First-principles data

1. LiMgSc8Au2Zn4 in P2/m: DFT (r2SCAN) mean bond length between the Au site and its 8 nearest neighbours 2.892 Å